Hf2SSeTe2 (space group P3m1, No. 156), P3m1 ordering, 10% unlike pairs / r2SCAN+rVV10 / density of states within about 0.4 eV of the Fermi level 0.172 states/eV per atom
YSc3InN5 (space group R3m) / DFT-PBEsol / volume 12 Å³ per atom